Simulation summary

formula & space group & system & functional & result \\
\hline
Sn2SeS3 & P-3m1 & sheet, 3 layers & PBE+D3(BJ) & average distance from each atom to its closest neighbor 2.612 Å; vertical height h between the lowest and highest atoms 15.10 Å; average interlayer spacing 5.909 Å \\
NiPt(11-20) surface & P-6m2 & t$_{film}$ = 5.4 Å & DFT-PBEsol & average distance from each atom to its closest neighbor 2.459 Å; film thickness t from the outermost nuclear positions 3.979 Å; shortest nearest-neighbor distance 2.410 Å \\
MgZn2-type BaMg$_{2}$(10-10) surface & - & t$_{film}$ = 5.7 Å & DFT-r2SCAN & average distance from each atom to its closest neighbor 3.277 Å; film thickness t from the outermost nuclear positions 4.100 Å; shortest nearest-neighbor distance 2.984 Å \\
InSb & - & (110) film, about 11 Å thick, with Bi for the outermost Sb & DFT (LDA) & average distance from each atom to its closest neighbor 2.797 Å; vertical height h between the lowest and highest atoms 9.891 Å; distance from a substituted site to the nearest host atom in the film 2.838 Å \\
PbSnTe$_{2}$ & - & (110) film, t$_{film}$ ≈ 10 Å, surface ∥ parent {100}_cubic, outermost Sn → Ge & DFT-PBEsol & average distance from each atom to its closest neighbor 3.034 Å; vertical height h between the lowest and highest atoms 6.298 Å; distance from a substituted site to the nearest host atom in the film 2.820 Å \\
ordered Mg$_{0.5}$Zn$_{0.5}$Te(11-20) surface & P3m1 & t$_{film}$ = 13.4 Å & DFT-PBE & average distance from each atom to its closest neighbor 2.686 Å; film thickness t from the outermost nuclear positions 11.85 Å; shortest nearest-neighbor distance 2.602 Å \\
InBi & P4/nmm & (100) surface, 7.4 Å film & DFT-PBE & average distance from each atom to its closest neighbor 3.236 Å; film thickness t from the outermost nuclear positions 4.913 Å; shortest nearest-neighbor distance 3.169 Å \\
WC-type molybdenum mononitride(11-20) surface & - & t$_{film}$ = 10.0 Å & DFT-r2SCAN & average distance from each atom to its closest neighbor 2.130 Å; film thickness t from the outermost nuclear positions 8.451 Å; shortest nearest-neighbor distance 2.078 Å \\
galena (lead sulfide) & - & (110) face, t$_{film}$ = 10.6 Å & DFT-PBE & average distance from each atom to its closest neighbor 2.869 Å; film thickness t from the outermost nuclear positions 8.262 Å; shortest nearest-neighbor distance 2.830 Å \\
Hg$_{2}$PBr(11-20) surface & R3m & t$_{film}$ = 6.5 Å & DFT-PBE & average distance from each atom to its closest neighbor 2.471 Å; film thickness t from the outermost nuclear positions 4.962 Å; shortest nearest-neighbor distance 2.399 Å \\
ordered Hf$_{0.4}$Zr$_{0.2}$Ti$_{0.4}$N(110) surface & I4/mmm & t$_{film}$ = 4.4 Å & DFT-PBEsol & average distance from each atom to its closest neighbor 2.127 Å; film thickness t from the outermost nuclear positions 2.296 Å; shortest nearest-neighbor distance 2.086 Å \\
In$_{2}$CuIrSn$_{2}$(11-20) surface & R-3m & t$_{film}$ = 4.5 Å & DFT (LDA) & average distance from each atom to its closest neighbor 2.653 Å; film thickness t from the outermost nuclear positions 2.291 Å; shortest nearest-neighbor distance 2.609 Å \\
rock-salt zinc oxide(001) surface & - & t$_{film}$ = 6.4 Å & DFT-PBEsol & average distance from each atom to its closest neighbor 2.117 Å; film thickness t from the outermost nuclear positions 4.295 Å; shortest nearest-neighbor distance 2.100 Å \\
anosovite-type tantalum(V) nitride(001) surface & - & t$_{film}$ = 20.7 Å & DFT-PBE & average distance from each atom to its closest neighbor 1.985 Å; film thickness t from the outermost nuclear positions 19.50 Å; shortest nearest-neighbor distance 1.857 Å \\
TiWSi$_{4}$(110) surface & F222 & t$_{film}$ = 8.2 Å & DFT-PBE & average distance from each atom to its closest neighbor 2.489 Å; film thickness t from the outermost nuclear positions 7.383 Å; shortest nearest-neighbor distance 2.431 Å \\
In$_{3}$P$_{2}$As(100) surface & I4/mmm & t$_{film}$ = 7.8 Å & DFT-r2SCAN & average distance from each atom to its closest neighbor 2.650 Å; film thickness t from the outermost nuclear positions 6.340 Å; shortest nearest-neighbor distance 2.606 Å \\
Ga & R-3m & (0001) surface, 6.1 Å film & DFT-r2SCAN & average distance from each atom to its closest neighbor 2.505 Å; film thickness t from the outermost nuclear positions 2.740 Å; shortest nearest-neighbor distance 2.505 Å \\
zinc metastannate (ZnSnO$_{3}$) & C2/m & (001) face, t$_{film}$ = 22.9 Å & DFT-PBE & average distance from each atom to its closest neighbor 1.993 Å; film thickness t from the outermost nuclear positions 22.07 Å; shortest nearest-neighbor distance 1.890 Å \\
In$_{2}$GaN$_{3}$(100) surface & Cmc2$_{1}$ & t$_{film}$ = 5.2 Å & DFT-PBE & average distance from each atom to its closest neighbor 2.028 Å; film thickness t from the outermost nuclear positions 3.362 Å; shortest nearest-neighbor distance 1.986 Å \\
Bi2Sb2TeSe5 & - & sheet & DFT-PBE & average distance from each atom to its closest neighbor 2.898 Å; vertical height h between the lowest and highest atoms 7.235 Å; lattice constant a 4.166 Å; unit-cell edge length b 7.217 Å; avg. distance from Te to its 3 NNs 3.138 Å; avg. distance from Se to its 3 NNs 2.898 Å \\
MnZnF$_{2}$Cl$_{2}$(100) surface & Cmmm & t$_{film}$ = 10.2 Å & DFT-PBEsol & average distance from each atom to its closest neighbor 2.139 Å; film thickness t from the outermost nuclear positions 9.048 Å; shortest nearest-neighbor distance 1.971 Å \\
VMo2ReS8 & - & sheet & DFT-PBE & average distance from each atom to its closest neighbor 2.375 Å; vertical height h between the lowest and highest atoms 3.122 Å; lattice constant a 6.318 Å; unit-cell edge length b 10.93 Å; avg. distance from Mo to its 6 NNs 2.405 Å; avg. distance from V to its 6 NNs 2.361 Å \\
Fe2PtNi & C2/m & (010) surface, 8.0 Å film & DFT-PBE & average distance from each atom to its closest neighbor 2.486 Å; film thickness t from the outermost nuclear positions 6.580 Å; shortest nearest-neighbor distance 2.437 Å \\
MnFeTe2 & P-3m1 & (10-10) surface, 14.1 Å film & DFT-PBEsol & average distance from each atom to its closest neighbor 2.579 Å; film thickness t from the outermost nuclear positions 13.05 Å; shortest nearest-neighbor distance 2.478 Å \\